DFT results

| Formula | System | Method | Remark | Vertical level above valence band of bixbyite In2O3 (charge -2 to -1) [eV] | Relaxation energy after the vertical transition from charge -2 to -1 [eV] | Mass-weighted displacement ΔQ between charge states -1 and -2 [amu^½ Å] |
|---|---|---|---|---|---|---|
| near-interfacial O_i defect in a heterostructure of a-Al$_2$O$_3$ on bixbyite In$_2$O$_3$(001) | 2.7 Å from interface 2 inside amorphous Al$_2$O$_3$, coordinated by 1 Al + 1 In + 1 O in the +2 charge state and by 2 Al + 2 In in the -2 state | DFT-HSE06 | one site in one model; a metastable level; includes a wider rearrangement of the stack; the defect moves or rebonds away from this site; not converged with the cell's size; its depth differs with its charge; this method missed its lab check; includes rebonding | 0.81 | 1.77 | 24.6 |